Computed values

Compound & Space group & System & Functional & Remark & Result \\
\hline
PtGe₂ & Pnnm & r2SCAN-relaxed structure, c < a < b & DFT (r2SCAN) & - & ballistic conductance per area (across the (001) plane) 0.413 ×10¹⁵ S/m²; ballistic conductance per area (across the (100) plane) 0.379 ×10¹⁵ S/m²; ballistic conductance per area (across the (010) plane) 0.496 ×10¹⁵ S/m²; ballistic conductance per area (across the (110) plane) 0.459 ×10¹⁵ S/m²; ballistic conductance per area (across the (101) plane) 0.410 ×10¹⁵ S/m²; ballistic conductance per area (across the (011) plane) 0.432 ×10¹⁵ S/m² \\
SrNbO3 & Pnma & r2SCAN structure, axes a < c < b & DFT (r2SCAN) & - & ballistic conductance per area (across the (001) plane) 0.513 ×10¹⁵ S/m²; ballistic conductance per area (across the (100) plane) 0.518 ×10¹⁵ S/m²; ballistic conductance per area (across the (010) plane) 0.445 ×10¹⁵ S/m²; ballistic conductance per area (across the (110) plane) 0.533 ×10¹⁵ S/m²; ballistic conductance per area (across the (101) plane) 0.451 ×10¹⁵ S/m²; ballistic conductance per area (across the (011) plane) 0.530 ×10¹⁵ S/m² \\
LiCu₂Ge & Fm-3m & - & hybrid DFT (HSE06) & not checked against measurements & ballistic conductance per area (across the (001) plane) 0.802 ×10¹⁵ S/m²; ballistic conductance per area (across the (110) plane) 0.785 ×10¹⁵ S/m²; ballistic conductance per area (across the (111) plane) 0.803 ×10¹⁵ S/m²; ballistic conductance per area (mean over all planes) 0.796 ×10¹⁵ S/m² \\
HfI3 & P63/mcm & r2SCAN structure & DFT (PBEsol) & without dispersion, so weakly bound layers or chains may lie too far apart & ballistic conductance per area (across the (0001) plane) 0.204 ×10¹⁵ S/m²; ballistic conductance per area (across the (10-10) plane) 0.0778 ×10¹⁵ S/m²; ballistic conductance per area (across the (11-20) plane) 0.0772 ×10¹⁵ S/m²; ballistic conductance per area (across the (10-11) plane) 0.171 ×10¹⁵ S/m² \\